DFT results

| compound | space group | case | theory | calculated energy band gap [eV] |
|---|---|---|---|---|
| monoclinic Pb₄Zn₂SeTe₅ | Pm | -1.6% (010) biaxial strain | HSE06@PBE | 0.95 |
| tetragonal PbTiO₂Te | P4mm | - | HSE06 | 0.77 |